Calculations on Hf2Zr3P2Te4 (#166) with r2SCAN+rVV10 yield an occupied Te 5s band center relative to the Fermi level of -11.80 eV, a 5p orbital population per Te atom (occupied states) of 4.3 and an occupied Te 5p band center relative to the Fermi level of -3.53 eV.

With r2SCAN, we obtain for Hf2Zn3In (#69) an average Hf Bader charge of 1.23 e, an average Zn Bader charge of -0.56 e and an average In Bader charge of -0.79 e.